| Formula | System | Theory | Remark | Work of cleaving inside the CoSi, leaving its interfacial layer attached [J/m²] |
|---|---|---|---|---|
| coincidence interface of B20 CoSi(001) with Ti-terminated TiN(111) | matched at 6:15 surface cells, rotated by 0°, TiN strained by 1.5% and -2.4% | r2SCAN+rVV10 | not checked against measurements; an idealized interface; the interface was relaxed in a higher electronic state; its electronic or magnetic state is unsure | 3.73 |